Simulation summary

gaseous SiEtF3, name: ethyltrifluorosilane
functional: binary-encounter-Bethe (BEB) theory on G0W0 levels//ωB97X-D3(BJ)
remark: this method missed its lab check
peak total electron-impact ionization cross section: 11.0 Å²

gaseous CClBr2I, name: dibromochloroiodomethane
functional: binary-encounter-Bethe (BEB) theory on Hartree-Fock orbitals with an ωB97M-V threshold
remark: this method missed its lab check
peak total electron-impact ionization cross section: 17.2 Å²

gaseous ZnEt2(AsH3), name: (arsine)diethylzinc
functional: binary-encounter-Bethe (BEB) theory on G0W0 levels//ωB97X-D3(BJ)
remark: this method missed its lab check
peak total electron-impact ionization cross section: 21.1 Å²

gaseous ZnCl, name: zinc monochloride
functional: binary-encounter-Bethe (BEB) theory on G0W0 levels//ωB97X-D3(BJ)
remark: this method missed its lab check
peak total electron-impact ionization cross section: 6.95 Å²

gaseous B(OiPr), name: isopropoxoboron
functional: binary-encounter-Bethe (BEB) theory on Hartree-Fock orbitals with an ωB97M-V threshold
remark: this method missed its lab check
peak total electron-impact ionization cross section: 10.6 Å²

gaseous CuF(NH2), name: amidofluorocopper
functional: binary-encounter-Bethe (BEB) theory on G0W0 levels//ωB97X-D3(BJ)
remark: not checked against measurements
peak total electron-impact ionization cross section: 7.34 Å²
electron energy at the peak of the ionization cross section: 116 eV

gaseous ScEt2(NH2), name: amidodiethylscandium
functional: binary-encounter-Bethe (BEB) theory on Hartree-Fock orbitals with an ωB97M-V threshold
remark: not checked against measurements
peak total electron-impact ionization cross section: 17.9 Å²
electron energy at the peak of the ionization cross section: 72 eV

gaseous Se(CF3), name: (trifluoromethyl)selenium
functional: binary-encounter-Bethe (BEB) theory on G0W0 levels//ωB97X-D3(BJ)
remark: this method missed its lab check
peak total electron-impact ionization cross section: 8.65 Å²

gaseous RuO2F, name: fluorodioxoruthenium
functional: binary-encounter-Bethe (BEB) theory on G0W0 levels//ωB97X-D3(BJ)
remark: not checked against measurements
peak total electron-impact ionization cross section: 8.71 Å²
electron energy at the peak of the ionization cross section: 100 eV

gaseous InCl2Br, name: bromodichloroindium
functional: binary-encounter-Bethe (BEB) theory on Hartree-Fock orbitals with an ωB97M-V threshold
remark: this method missed its lab check
peak total electron-impact ionization cross section: 13.1 Å²

gaseous Sc(NMe2)2(OH), name: bis(dimethylamido)(hydroxo)scandium
functional: binary-encounter-Bethe (BEB) theory on G0W0 levels//ωB97X-D3(BJ)
remark: not checked against measurements
peak total electron-impact ionization cross section: 24.1 Å²
electron energy at the peak of the ionization cross section: 74 eV

gaseous ZrCl2(NH2), name: amidodichlorozirconium
functional: binary-encounter-Bethe (BEB) theory on G0W0 levels//ωB97X-D3(BJ)
remark: not checked against measurements
peak total electron-impact ionization cross section: 14.7 Å²
electron energy at the peak of the ionization cross section: 68 eV

gaseous BaI2, name: barium diiodide
functional: binary-encounter-Bethe (BEB) theory on G0W0 levels//ωB97X-D3(BJ)
remark: this method missed its lab check; too low, as an outer core shell is left out
peak total electron-impact ionization cross section: 17.7 Å²

gaseous BMe3(PMe3), name: trimethyl(trimethylphosphine)boron
functional: binary-encounter-Bethe (BEB) theory on G0W0 levels//ωB97X-D3(BJ)
remark: this method missed its lab check
peak total electron-impact ionization cross section: 26.2 Å²

gaseous HfCl4(thf), name: tetrachloro(tetrahydrofuran)hafnium
functional: binary-encounter-Bethe (BEB) theory on G0W0 levels//ωB97X-D3(BJ)
remark: not checked against measurements
peak total electron-impact ionization cross section: 29.9 Å²
electron energy at the peak of the ionization cross section: 72 eV

gaseous WH4, name: tungsten tetrahydride
functional: binary-encounter-Bethe (BEB) theory on G0W0 levels//ωB97X-D3(BJ)
remark: not checked against measurements
peak total electron-impact ionization cross section: 7.99 Å²
electron energy at the peak of the ionization cross section: 62 eV